First-principles data

MnMoP2 (space group P-3m1) by PET-OMat-S (machine-learned potential) => elastic tensor component C44 204.8 GPa, ν (Hill average) 0.236, polycrystalline P-wave velocity 6.844 km s⁻¹, transverse elastic wave velocity in the polycrystal 4.023 km s⁻¹, Debye temperature from elastic wave velocities 556.7 K
brownmillerite Sr2In2O5, +1.6% uniaxial strain along [100], other dimensions held by DFT (r2SCAN) => strain energy 1.705 meV per atom, uniaxial tensile stress (negative in compression) 2.513 GPa